When a surface Si atom (bonded to 3 Co and 3 Si, and to F of the adsorbate; 0.1 Å below the adsorbate-free surface's top heavy atom; one of 2 alike) beside reacted XeF2 (split into Xe (with no bond to the surface) and 2 × F (on Si)) on bare CoSi2(111), ending in a Si-Co-Si trilayer (coverage 0.91 per nm²) is calculated with r²SCAN+rVV10 (remark: other products may be lower), the shortest bond length Si-Co is 2.29 Å, the longest bond length Si-Co is 2.32 Å, the shortest bond length Si-Si is 2.53 Å, the longest bond length Si-Si is 2.57 Å and the bond length Si-F (to the adsorbate) is 1.61 Å.